Calculated properties

The point defect C_N (next to 4 Hf and 2 Ti) in ordered Hf0.75Ti0.25N [Pm-3m] (on 1 of 16 sublattice sites) was studied in PBE, where its lattice parameter along the a axis equals 4.493 Å, its doped-site bond distance d_avg, averaged over the 6 nearest neighbours equals 2.213 Å and its relative change in mean atomic volume equals 0.465 %.

The (1 1 1) surface of CaF2-type cobalt disilicide (9.2-Å-thick slab) was studied in AM05 (remark: doubtful: it includes the strain energy of another functional's geometry), where its surface formation energy equals 1.76 J/m^2.

The (10-10) surface of wurtzite gallium phosphide [P6_3mc] (6.6-Å-thick slab) was studied in rSCAN, where its IP equals 5.65 eV. As measured, GaP (F-43m) has an ionisation energy of 6.01 eV.

Within PBEsol, the (11-20) surface of Ga3PAsSb [P3m1] (4.1-Å-thick slab) is found to have a calculated band gap of 1.43 eV.

The (11-20) surface of InAl2P3 [P3m1] (7.9-Å-thick slab) was studied in PBEsol, where its mean NN distance equals 2.370 Å, its geometric slab thickness excluding atomic radii equals 6.763 Å and its smallest interatomic separation equals 2.322 Å.

The (1 0 0) surface of Al3As2Sb [Imm2] (8.3-Å-thick slab) was studied in HSE06, where its calculated direct band gap equals 1.951 eV.

Within r2SCAN, the point defect V_N^{0} in HfMoN2 [P3m1] (36 atoms per supercell) is found to have a mean outward relaxation of the nearest neighbours around the defect of -0.011 Å and a largest host-atom relaxation distance of 0.137 Å.

Ti3Ta3Ru4Cu2 [P-3m1] was studied in r2SCAN (remark: doubtful: it includes the strain energy of another functional's geometry), where its formation energy per atom equals -0.41 eV atom⁻¹.

Within optB88-vdW, the point defect Ga_W in NbWS2Te2 [P-6m2] (on 1 of 4 sublattice sites) (remark: doubtful: it includes the strain energy of another functional's geometry) is found to have an energy of substitution of 1.08 eV.

The point defect Sn_In (next to 2 P and 2 Sb) in ordered In0.75Ga0.25P0.75Sb0.25 [Pmm2] (x_Sn = 8.33%) was studied in PBEsol, where its lattice parameter along the a axis equals 4.164 Å, its cell length b equals 8.526 Å, its lattice parameter c equals 5.870 Å, its doped-site bond distance d_avg, averaged over the 4 nearest neighbours equals 2.720 Å and its relative change in mean atomic volume equals 0.434 %.

Within PET-OMAD-S (machine-learned potential), the point defect Ga_Zn (site 1 of 2) in MgZn2S3 [P3m1] (biaxial ε_∥ = +1% in (0001) ({111} in cubic indices), 1/8 substitution) is found to have an energy of substitution of 1.13 eV.

The (10-11) surface of ilmenite-type zinc metastannate (8.8-Å-thick slab) was studied in PBE, where its IP equals 6.82 eV.